With LAK on r2SCAN geometries, we obtain for an O atom (bonded to 2 In and 1 Ga; 3.82 Å from the defect) at an O vacancy (charge +2; the missing O was bonded to 1 Ga and 2 Zn; nearest metals Ga at 2.0 Å, Zn at 2.1 Å, Zn at 2.7 Å, Ga at 3.1 Å and Ga at 3.1 Å) in amorphous InGaZnO4 generated with a cooling rate of 3 K/ps (remark: such values missed their lab check; a learned potential made the glass; the structure isn't a minimum in HSE06; includes a lasting rearrangement of the glass) a NQCC C_Q for ¹⁷O of 4.42 MHz.